Calculated properties

At the TASK level, a single O vacancy near where noncrystalline Al2O3 meets the (001) face of SnO (1.1 angstroms inside the Al2O3 (amorphous) from interface 1) (remark: one site in one model; shallow levels aren't counted) shows an equilibrium defect charge state across the full band gap of SnO of 0.00 e.